DFT results

Formula	Symmetry	Case	Method	Remark	Result
monoclinic CuCsSe2 (100) surface	P2_1/c, monoclinic	-	DFT (r2SCAN)	-	valence band maximum below the vacuum level 3.75 eV
monoclinic Sc2OI3 (20-1) surface	C2/m, monoclinic	-	r2SCAN+rVV10	-	γ_surf 0.13 J/m^2
hexagonal Ga4Se3S	P6_3mc, hexagonal	-	r2SCAN+rVV10	-	crystallographic density D_x 4.78 g/cc; decomposition energy ΔE_d (compound minus competing phases) 8 meV/atom; cohesive energy (E_coh) 3.61 eV atom⁻¹
cubic RhBiTe (100) surface	P2_13, cubic	-	DFT (r2SCAN)	-	valence band maximum below the vacuum level 4.67 eV
Fe2VSi	Fm-3m	-	DFT (r2SCAN)	-	crystallographic density D_x 7.10 g/cc; decomposition energy ΔE_d (compound minus competing phases) -20 meV/atom; cohesive energy (E_coh) 5.03 eV atom⁻¹; total DOS at the Fermi energy 0.36 per eV per atom
rhombohedral MoTiC2	R-3m, rhombohedral	-	DFT (r2SCAN)	-	bulk modulus B 310 GPa
Ta2Nb2C3	C2/m	-	the Boltzmann equation for a metal (on r2SCAN's electron-phonon coupling, with PBEsol's spin-orbit correction)	-	electron mean free path λ at room temperature (r2SCAN, with any SOC correction) 6.5 nm; phonon-limited electrical resistivity at room temperature 24.54 μΩ·cm; ρ(300 K) for 8 nm × 8 nm wire (r2SCAN, SOC-corrected where applicable) 37.1 μΩ·cm; Drude relaxation time at room temperature (r2SCAN, with any spin-orbit correction) 11.3 fs; maximum-to-minimum directional resistivity ratio from r2SCAN with any spin-orbit coupling correction 1.24; phonon-limited resistivity at room temperature along the most conductive direction (r2SCAN, with any spin-orbit correction) 22.35 μΩ·cm
trigonal Be2MgP2	P-3m1, trigonal	-	hybrid DFT (HSE06)	-	hole Fermi surface complexity factor (HSE06) 1.1; smallest eigenvalue of the HSE06 hole effective mass tensor 0.54 m₀; m_h* in the heaviest direction (HSE06) 1.25 m₀; HSE06 minimum direct VB1–VB2 splitting near the VBM 0.04 eV; assured hole Fermi surface complexity factor (HSE06) 1.1; assured hole DOS mass m_dh calculated with the HSE06 hybrid functional 0.70 m₀
sulvanite-type copper vanadium telluride	-	temperature: 300	Boltzmann equation in PBEsol	-	average lattice thermal conductivity at room temperature from the Boltzmann transport equation (PBEsol) 6.09 W/(m K); smallest eigenvalue of κ_lat (PBEsol, phonon BTE, T = 300 K) 6.09 W/(m K); κ_L,max/κ_L,min at room temperature from the PBEsol phonon BTE 1.00; average fractional linewidth Γ/ω at room temperature from the phonon BTE with PBEsol force constants 0.89 %; relative contribution of phonon coherences to the lattice thermal conductivity at room temperature (BTE, PBEsol) 0.95 %
Cs2SiB4O9	C2	-	DFT (r2SCAN)	-	formation enthalpy -2.67 eV atom⁻¹
Na2ReBr6	P21/c	carriers: electrons	hybrid DFT (HSE06)	without spin-orbit coupling	HSE06 conduction-band effective mass in the light-mass direction 2.04 m₀; assured electron density-of-states effective mass (HSE06) 3.48 m₀; electron Fermi-surface complexity factor calculated with the HSE06 hybrid functional 1.5; assured Fermi surface complexity factor for electrons from HSE06 0.7; smallest HSE06-calculated vertical energy difference between the electron band and the next band near the CB edge 0.05 eV; minimum vertical separation between the two lowest conduction bands near the CBM (HSE06, up to 5 eV) 0.05 eV
cubic Ti3SiN4	Pm-3m, cubic	-	hybrid DFT (HSE06)	-	crystallographic density D_x 5.06 g/cc; decomposition energy ΔE_d (compound minus competing phases) 470 meV/atom